Calculated properties

formula, theory, valence-band edge of Cd2GeAs4 above that of ZnS [eV], conduction-band edge of Cd2GeAs4 above that of ZnS [eV]
Cd2GeAs4(100)/hexagonal ZnS(10-10) [4H polytype] interface, r²SCAN+rVV10 with HSE06 band edges, 1.39, -1.32